DFT results

We ran r2SCAN+rVV10 on a (10-1)-oriented surface of BiScS3 (P2_1/m) and found that its adsorption energy of undissociated H2S with the run's XC functional is -0.78 eV.